When Ca2CuB (R3m) is calculated with r2SCAN meta-GGA, the electronic density of states near the Fermi level (within about 0.2 eV) is 0.636 states/eV per atom, the direction-averaged ωp is 3.633 eV, the ħω_p,ab is 4.165 eV, the ωp ∥ c is 2.216 eV, the direction-averaged ρλ is 19.56 10⁻¹⁶ Ω m² and the ρ0λ within the basal plane is 15.92 10⁻¹⁶ Ω m².
We ran HSE06 hybrid DFT on CaRu2GeAs (I4mm) and found that its electronic density of states near the Fermi level (within about 0.2 eV) is 0.376 states/eV per atom.
We ran DFT (PBEsol) on NaI2 (C2/m) and found that its V/N is 38.1 Å³/atom.
When AlGa2In2N5 (I-4m2) is calculated with PET-OMat-S (machine-learned potential), the elastic tensor component C44 is 111.2 GPa, the Hill-averaged Poisson ratio is 0.267, the Vickers hardness (empirical model) is 12.40 GPa, the vL (polycrystal) is 6.614 km s⁻¹, the transverse elastic wave velocity in the polycrystal is 3.729 km s⁻¹ and the Debye temperature derived from elastic moduli is 523.8 K.
When AlTaTi (P4/nmm) (on the lattice of MgTiTa) is calculated with r2SCAN meta-GGA, the ρλ product along [001] is 31.03 10⁻¹⁶ Ω m².
We ran HSE06 hybrid DFT on Ga2Al3S8 (C2/m) and found that its V/N is 18.6 Å³/atom.
When YScO4 (Cm) is calculated with MACE-MPA-0 (machine-learned potential), the V/N is 12.1 Å³/atom.
When LaS2Sc (R-3m) is calculated with SevenNet-l3i5 (machine-learned potential), the frequency of the lowest Γ-point optical mode (negative values denote imaginary frequencies) is 112.8 cm-1.
When LuTaN2O (Ima2) (on the lattice of LaTaN2O) is calculated with HSE06 hybrid DFT, the theoretical band gap is 2.40 eV.
We ran DFT (PBEsol) on ZnIn2Te4 (I-4) and found that its G_Hill is 16.57 GPa, its isotropic Young's modulus in the Voigt–Reuss–Hill (VRH) scheme is 41.81 GPa, its elastic tensor component C11 is 43.40 GPa, its elastic tensor component C12 is 24.11 GPa, its elastic tensor component C13 is 21.45 GPa and its elastic tensor component C33 is 42.77 GPa.
We ran r2SCAN meta-GGA on AgW4 (I4/mmm) and found that its ΔEf is 0.50 eV per atom.
We ran HSE06 hybrid DFT on FeMnTe2 (P-4m2) and found that its theoretical band gap is 0.00 eV.
We ran MACE-MPA-0 (machine-learned potential) on Ba2CuPdGe6 (Amm2) (remark: without LO-TO splitting) and found that its maximum zone-center phonon frequency (no LO-TO splitting) is 182 cm-1.
We ran HSE06 hybrid DFT on W2STe3 (P-3m1) (remark: doubtful: it includes the strain energy of another functional's geometry) and found that its ΔEf is -0.25 eV per atom.
When As5Ga6InSb2 (Imm2) is calculated with DFT (PBEsol), the Debye temperature derived from elastic moduli is 283.9 K.
We ran PET-MAD-S 1.6+D3(BJ) (machine-learned potential) on Bi2STeI2 (P3m1) (remark: without LO-TO splitting) and found that its maximum zone-center phonon frequency (no LO-TO splitting) is 231 cm-1.